Calculated properties

According to ωB97X-D3(BJ), gaseous IrI4 (name: iridium tetraiodide) has a shortest Ir-I distance (center to ligand) of 2.478 Å, a longest Ir-I distance (center to ligand) of 2.508 Å, a smallest I-Ir-I angle of 100 degrees and a largest I-Ir-I angle of 143 degrees.